DFT results

| Crystal | Symmetry | System | Functional | Remark | Result |
|---|---|---|---|---|---|
| an isolated pair of neutral Mn and Re atoms | - | lowest electronic state found, spin-unrestricted | scalar-relativistic r²SCAN | - | spin-squared expectation value ⟨S²⟩ at 0.3 Å 6.02; spin-squared expectation value ⟨S²⟩ at 0.35 Å 6.01; spin-squared expectation value ⟨S²⟩ at 0.4 Å 0.00; spin-squared expectation value ⟨S²⟩ at 0.45 Å 2.01; spin-squared expectation value ⟨S²⟩ at 0.5 Å 6.01; spin-squared expectation value ⟨S²⟩ at 0.6 Å 6.01 |
| monoclinic HfO2 | P21/c | C on Hf's site, charge -4, C relaxed off the site, like an interstitial beside a vacancy, no free-carrier scattering, 1e20 defects/cm³, averaged over directions | r²SCAN + T-matrix and Boltzmann transport | this method missed its lab check on dopants that give free carriers; the host's anharmonic force constants fit less well than usual | κL (300 K, defect mass perturbation only) 12.2 W m-1 K-1 |
| cyclo[CH(O)CHCHCHCH]* → cyclo[CCH(O)CHCHCH]* + H* on Rh(211) | - | - | rev-vdW-DF2 | - | stretched C-H bond length in the TS geometry (bond breaking) 1.54 Å; rigid-slab imaginary frequency at the first-order saddle point, given as a positive number 841 cm-1; q_ads(TS), net Bader charge -0.73 e; ZPE correction to the forward barrier -0.18 eV |
| clean (110) surface of tungsten | - | hexafluoroacetylacetone (enol) adsorbed, supercell area of 1.13 nm² | optB88-vdW//r²SCAN+rVV10 | not checked against measurements | molecular ΔE_ads (negative for binding) -3.19 eV |
| GaAs (space group F-43m) doped with Se to 1.4×10²¹ cm⁻³ (6.25% substitution of As) | - | periodic charge-neutral doping, pristine r2SCAN lattice constants, SOC not included | LAK on r²SCAN geometries | not checked against measurements | CBM-referenced L-valley energy of the dopant-free host 0.276 eV; doping-induced change in the conduction valley offset EL − Ec 0.074 eV |
| the reaction NH2* + O* → NH* + OH* on Al/Ni-terminated NiAl(110) | - | - | RPBE//rev-vdW-DF2 | not checked against measurements | ΔEr (each adsorbed species calculated separately) 0.26 eV |
| TiBr4* dissociation to TiBr3* + Br* over Si-terminated TiSi(210) (lattice constants b < c < a) | - | - | r²SCAN+rVV10//rev-vdW-DF2 | the same calculation in rev-vdW-DF2 missed its lab check | activation barrier relative to the adsorbed reactant 0.05 eV; transition-state energy referenced to the vapor-phase reactant -2.45 eV |
| amorphous In-Ga-Zn-O (In:Ga:Zn = 2:2:1) | - | O atom (bonded to 1 In and 2 Ga at 1.85 to 2.16 Å), sample 2, generated by quenching, no defect introduced | HSE06 on r²SCAN geometries | such values missed their lab check; a learned potential made the glass | NQCC C_Q for ¹⁷O 5.65 MHz |
| H elimination from cyclo[CH2CH2CH2CH2CHCH]* to give cyclo[CH2CH2CH2CHCHCH]* + H* on the Si-terminated (112) face of tetragonal WSi2 | - | - | RPBE//rev-vdW-DF2 | not checked against measurements | ΔEr (each adsorbed species calculated separately) -0.16 eV |
| zirconium | P63/mmc | Ru diffusing by the vacancy mechanism, occupying the Zr lattice site, associated with a missing Zr atom | PBEsol on r²SCAN geometries | the same calculation in r2SCAN missed its lab check on differences between solutes | intrinsic diffusion activation energy (equilibrium vacancies) 2.83 eV; activation energy of diffusion at a fixed vacancy concentration 0.65 eV |
| the reaction SiCl* → Cl* + Si* on Si-terminated IrSi(011) (axes b < a < c) | - | - | rev-vdW-DF2 | the saddle is mainly another motion than the bond's breaking | stretched Si-Cl bond length in the TS geometry (bond breaking) 2.14 Å; rigid-slab imaginary frequency at the first-order saddle point, given as a positive number 19 cm-1; q_ads(TS), net Bader charge 0.62 e; ZPE correction to the forward barrier -0.01 eV |
| gaseous MoOBr2 | - | p = 10 Pa, p(N2) = 100 Pa | unimolecular rate theory on PBE0-D3(BJ) | the same calculation in ωB97M-V missed its lab check on main-group rates | log k upper limit (base 10, k in s⁻¹) for total one-step unimolecular decomposition at 100 °C -37.4; log k upper limit (base 10, k in s⁻¹) for total one-step unimolecular decomposition at 200 °C -26.9; log k upper limit (base 10, k in s⁻¹) for total one-step unimolecular decomposition at 300 °C -20.1; log k upper limit (base 10, k in s⁻¹) for total one-step unimolecular decomposition at 400 °C -15.4 |
| Si(100)-(2×1) with one Si–OH and one Si–H per dimer and all Si–OH sites along the same edge of the row | - | reaction O-H* + SiMe3(NMe2) → O-SiMe3* + HNMe2 (SiMe3(NMe2) = (dimethylamino)trimethylsilane), 1.18 nm² periodic slab, gas held at 10 Pa | transition-state theory on r²SCAN+rVV10 | not checked against measurements | kB T² d ln k_des/dT for the gaseous product at 250 °C 0.22 eV; log10(ν_des / s⁻¹) of the gaseous product at 250 °C 15.0; lg(k_des/s⁻¹) for gaseous product desorption, T = 250 °C 13.0 |
| pristine molybdenum (110) substrate | - | Cl atom (in Cl4Mo; bonded to Mo, and to 3 Mo of the surface; one of 2 alike) of the adsorbed product of the step MoCl5 → MoCl4* + Cl*, adsorbed at a surface density of 0.89 × 10¹⁴ per cm² | PBEsol ΔSCF on r²SCAN+rVV10 geometries | not checked against measurements; the product may have lower forms | Cl 2p3/2 core-electron binding energy shift (ΔCEBE) relative to Cl bound to H in an isolated HCl molecule once the adsorbate-free substrate's work function is added -3.14 eV |
| cobalt at the Σ5 (310)[001] symmetric tilt grain boundary in fcc copper | - | solute coverage of one atom per 0.81 nm² | r2SCAN | this method missed its lab check | ΔE_seg for the most stable segregation site, bulk Cu substitutional reference (negative = attractive) -0.10 eV |
| amorphous SiO2 with 4.1 OH per 100 Å² of surface | - | reaction C2H5O* → C2H4 + OH* at a full inhibitor layer of ethanol (bound by EtOH + OH* → C2H5O* + H2O; 3.4 per nm²), supercell area of 1.45 nm² | ωB97M-V//r²SCAN+rVV10 | r2SCAN+rVV10 missed its lab check on layers' densities and losses; one patch of a glass that a learned potential made; the slab has a lower form | energy barrier 2.68 eV; energy change of reaction, with the products still adsorbed 0.50 eV; reaction energy ΔE, products fully separated 0.93 eV; desorption energy of the gaseous by-product 0.43 eV |
| single F atom inserted into amorphous Ti35Al15N50 | - | in one cell, at the highest saddle of the easiest endless path, with nearby atoms Ti 1.91, Al 1.93, Ti 2.41 Å away | r2SCAN | a learned potential made the glass | AIM charge of F -0.87 e; approximate V̄_F per atom 8.0 Å3; greatest distance moved by a host atom (one of the nitrogen atoms) 0.89 Å |
| gaseous Ta(NtBu)F⁺ | - | doublet, cation of: (tert-butylimido)fluorotantalum | ωB97X-D3(BJ) | - | Ta–N distance 1.710 Å; Ta–F distance 1.831 Å; fluorine–tantalum–nitrogen angle 105 degrees |
| InGaZnO4 quenched into the amorphous state at 270 K ps⁻¹ | - | Ga atom (bonded to 4 O; 3.78 Å from the defect) at an O vacancy holding one H (charge +1; as H on metal; the missing O was bonded to 2 In, 1 Ga and 1 Zn; nearest metals Ga at 1.8 Å, In at 2.2 Å, In at 2.3 Å, Zn at 2.4 Å and In at 3.6 Å) | LAK on r²SCAN geometries | such values missed their lab check; a learned potential made the glass | ⁷¹Ga C_Q 12.3 MHz |
| beta-trisilicon tetranitride | P63/m | vacancy-C pair (V_N–C_Si), lowest formation energy configuration for each q | HSE06 | not checked against measurements | trap level Et − Ev (0/+) 3.10 eV; pressure coefficient of ε(+1/0) − EV 1 meV/GPa; linear pressure coefficient of E_CBM − ε(+1/0) 13 meV/GPa |
| non-crystalline Si4O5N2 | - | one HCl molecule | r²SCAN+rVV10 | not checked against measurements; a learned potential made the glass; for the intact gas, which may also react with the glass; in some cells a lower path may be missing, or the top is approximate, as no saddle converged | permeation energy barrier ΔE_perm (top of the easiest pathway through the glass, with the free gas as zero), median value for 5 cells 2.73 eV; E_top − E_gas for permeation, ZPE included (highest point of the easiest path through the glass above the free-gas level, 5-cell median) 2.81 eV; energy barrier for diffusion along the easiest path through the glass (highest point minus lowest-energy site, median of 5 supercells) 2.94 eV; ZPE-corrected diffusion barrier (highest point on the lowest-barrier path through the glass, relative to the most stable site, median of 5 cells) 2.96 eV |
| beta-gallia | C2/m | substitutional Al on the Ga site (Al_Ga), neutral defect on the tetrahedral Ga site, concentration 1 × 10²⁰ cm⁻³ | PBEsol (partly with r²SCAN force constants) + T-matrix and Boltzmann transport | the same calculation in r2SCAN missed its lab check | mean inverse phonon lifetime at 1.5 THz from defect-induced force-constant changes alone 0.047 ns⁻¹; mean inverse phonon lifetime at 2 THz from defect-induced force-constant changes alone 0.21 ns⁻¹; mean inverse phonon lifetime at 3 THz from defect-induced force-constant changes alone 1.3 ns⁻¹; mean inverse phonon lifetime at 4 THz from defect-induced force-constant changes alone 7.4 ns⁻¹; mean inverse phonon lifetime at 6 THz from defect-induced force-constant changes alone 21 ns⁻¹ |
| 4H-carborundum | P63mc | substitutional Ca on the Si site (Ca_Si), lattice site of multiplicity 2 and Wyckoff letter a, bonded to 4 C, bond lengths averaging 1.88 Å | r²SCAN with HSE06 band edges | - | max. stable charge state q 1 e; minimum stable charge q_min -2 e |
| fluorinated monoclinic ZrO2(-111), with 18.0 F per nm² | - | ligand transfer F* + AlCl(CH3)2 → Cl* + AlF(CH3)2, which hands Cl to a top Zr atom (originally bonded to 5 F and 3 O), 1.33 nm² cell | transition-state theory on rev-vdW-DF2//r²SCAN+rVV10 | r2SCAN+rVV10 missed its lab check on barriers; a higher saddle may lie on the way; the barrier may be largely the molecule's release from another site; the products lie above the transition state; the starting site has a lower form; the surface is metastable, as it has a lower form | log10 of the rate per empty site in s⁻¹ for gas-phase reactant at 1 Torr crossing the barrier at 150 °C 4.3; log10 of the rate per empty site in s⁻¹ for gas-phase reactant at 1 Torr crossing the barrier at 250 °C 3.5; log10 of the rate per empty site in s⁻¹ for gas-phase reactant at 1 Torr crossing the barrier at 350 °C 2.9; log10 k_ads→TS (s⁻¹) at 150 °C, adsorbed state as reactant 4.5; log10 k_ads→TS (s⁻¹) at 250 °C, adsorbed state as reactant 6.1; log10 k_ads→TS (s⁻¹) at 350 °C, adsorbed state as reactant 7.2 |